[r²SCAN+U] manganese uranate (Imma): magnetic moment per atom = 0.83 Bohr magnetons per atom
[r²SCAN+U+rVV10] Sr2CuO2Br (R-3m): magnetic moment per atom = 0.00 Bohr magnetons per atom
[r²SCAN] L21 ErCu2In (remark: 4f moments left out): magnetic moment per atom = 0.00 Bohr magnetons per atom
[r²SCAN] SrZn3O4 (Cm): magnetic moment per atom = 0.00 Bohr magnetons per atom
[r²SCAN] double perovskite Ca2FeOsO6 (P21/c): magnetic moment per atom = 0.20 Bohr magnetons per atom
[r²SCAN] DyCd2 (P6/mmm) (remark: 4f moments left out): magnetic moment per atom = 0.00 Bohr magnetons per atom
[HSE06] ZnAl2Se2S2 (C2): magnetic moment per atom = 0.00 Bohr magnetons per atom
[r²SCAN] Th3NpN6 (R-3) (remark: the magnetic order is undecided): magnetic moment per atom = 0.00 Bohr magnetons per atom
[HSE06] Mo3Zn2N (P4132): magnetic moment per atom = 0.00 Bohr magnetons per atom
[r²SCAN] Na2UTeO7 (Ama2): magnetic moment per atom = 0.00 Bohr magnetons per atom
[r²SCAN] Ir3Te8 (R-3): magnetic moment per atom = 0.00 Bohr magnetons per atom
[r²SCAN+rVV10] 1T-niobium diselenide (P-3m1): magnetic moment per atom = 0.00 Bohr magnetons per atom